Calculated properties

1. beta-Ge$_3$N$_4$, (0001) facet, 6.2 Å slab: HSE06@PBE calculated smallest valence-to-conduction band gap at the same k-point 2.111 eV
2. InGaTe$_2$ (#166), (11$\bar{2}$0) facet, 4.2 Å slab: GGA-PBEsol E$_{vac}$ − E$_{CBM}$ 4.8 eV
3. Al2PSb (R3m), (11-20) surface, 14.4 Å film: GGA-PBE E$_{vac}$ − E$_{CBM}$ 4.3 eV
4. β-CoAl, (110) facet, 8.0 Å slab: r²SCAN density of electronic states g(E) within roughly 0.2 eV on either side of the Fermi level 0.604 states/eV per atom
5. WMoS3Se (P3m1), Cl substituting for S (site 2 of 3), 16.7% Cl: GGA-PBEsol (remark: doubtful) cell spin magnetic moment 0.065 μB, largest on-site spin moment 0.040 μB
6. BaSrMn$_2$O$_6$ (#187): PBE+U (remark: not the ground state) largest on-site spin moment 3.001 μB
7. B2 KCl (Pm-3m), (110) surface, 15.9 Å film: LDA calculated bandgap 4.2 eV; vs lab value: bulk KCl (rocksalt, Fm-3m): band gap 8.4 eV
8. Bi$_2$O$_2$Te, (101) thin film, slab thickness of about 8 Å, surface indexed in the ordered cell: r²SCAN+D3(BJ) valence band maximum below the vacuum level 4.3 eV